At the HSE06 level, O in an interstitial position adjacent to a C self-interstitial (O_i–C_i) in 4H-SiC (4H polytype, charge -1, spin 1/2, about Cs symmetry, nucleus: C with 1 C at 1.41 Å and 2 Si at 1.76 to 1.82 Å, part of the defect and with the most spin) shows a ¹³C Fermi contact term a of 42.5 MHz, a ¹³C anisotropic hyperfine parameter b (A∥ = a + 2b) of 53.9 MHz, an atomic spin population (Voronoi partitioning) of 0.577 electrons, a PAW-sphere s spin population of the atom of 0.016 electrons and an integrated p spin density inside the atomic PAW sphere of 0.294 electrons.